## P substituting for Al at the Σ5 (310)[001] symmetric tilt grain boundary in CsCl-type NiAl, substituting on the most open Al site, one solute atom per 0.78 nm²
DFT (r2SCAN) results
remark: not checked against measurements
E_seg relative to a substitutional site in bulk NiAl (negative if bound): 0.14 eV